1. Mg4Au5Cu in P4/mmm, Mn substituting for Mg (14-fold site), 12.5% Mn: PBEsol+DMFT maximum dynamically screened moment of a d shell in the paramagnetic state 3.778 μB, max. instantaneous d moment 3.867 μB
2. HfMn in Fd-3m, substitutional Zr impurity at the Hf site (Zr_Hf), on 1 of 12 sublattice sites: MACE-MPA-0 (machine-learned potential) substitution energy 0.20 eV
3. CuAgN2C2O2 in P-1: vdW-DF mean atomic volume 16.2 Å³/atom
4. Cs2RbAlCl6 in Fm-3m: DD-r²SCANH calculated widest DOS gap near the Fermi level E_F 8.201 eV, calculated electronic gap between occupied and empty levels 8.201 eV
5. NpS(001) in Fm-3m, film thickness 10.8 Å: MVS work function Φ 2.19 eV
6. Fr2Te3 in Cmc21: r²SCAN+D4 calculated direct gap E_g,dir 0.934 eV
7. MnGaGe in P4/nmm, Ti substituting for Ga, 1 in 8: PBEsol+DMFT maximum dynamically screened moment of a d shell in the paramagnetic state 2.611 μB, max. instantaneous d moment 3.021 μB
8. VPtSe3Te in Pm: HSE03 maximum site-projected spin moment 1.377 μB